{"compound": "tetragonal Sn2TiZrBa4O12", "space_group": "I4/mmm", "method": "PBEsol", "alloy formation enthalpy from the P4/mmm parent compounds Ba2TiSnO6 and Ba2ZrSnO6 [meV/atom]": -2.371}